Calculated properties

1. Ru3Pt [P-3m1], (0001) surface, slab: large: RPBE DFT-RPBE adsorption energy E_ads of H -0.06 eV